At the PET-MAD-S 1.6 (machine-learned potential) level, MgZn3S4 (P-43m) shows a formation energy of -1.18 eV per atom.